{"formula": "the gas-phase dissociation HfCl3(StBu) → HfCl3 + StBu", "xc": "ωB97M-V//ωB97X-D3(BJ)", "remark": "not checked against measurements", "dissociation energy at 0 K [eV]": 3.96}
{"formula": "the gas-phase dissociation BMe2(NHtBu) → BMe2 + NHtBu", "xc": "ωB97M-V//ωB97X-D3(BJ)", "remark": "not checked against measurements", "dissociation energy at 0 K [eV]": 5.56}
{"formula": "the gas-phase dissociation MoH2F4 → MoHF4 + H", "xc": "r2SCAN-D4//ωB97X-D3(BJ)", "remark": "not checked against measurements", "dissociation energy at 0 K [eV]": 1.71}
{"formula": "gas-phase dissociation SbH2(vinyl) → SbH(vinyl) + H", "xc": "CCSD(T)//ωB97X-D3(BJ)", "remark": "not checked against measurements", "dissociation energy at 0 K [eV]": 2.72}